Formula  Symmetry  Method  ΔE_f [eV/atom]
InSb3Se2Te4  R3m  DFT (LDA)  -0.20